When Ag2InBS4 (I-4) is calculated with PET-OMat-S (machine-learned potential), the formation energy is -0.35 eV per atom.
When V2GeN (P63/mmc) is calculated with PET-OMat-S (machine-learned potential), the formation energy is -0.76 eV per atom.
We ran rev-vdW-DF2 on Cs4Ag2TaNbSe8 (F222) and found that its formation energy is -0.97 eV per atom.
When ZnGePAs (R3m) is calculated with PET-OMAD-S (machine-learned potential), the formation energy is -0.14 eV per atom.
We ran MACE-MPA-0 (machine-learned potential) on IrPdCuAl (F-43m) and found that its formation energy is -0.50 eV per atom.
We ran DFT-PBEsol on Ti2AlC (R3m) and found that its formation energy is -0.75 eV per atom.
When Ga5Sn (Cmmm) is calculated with SOGGA, the formation energy is -0.01 eV per atom.
When Na2ScO6Br (R-3) is calculated with DFT-HSE06, the formation energy is -1.19 eV per atom.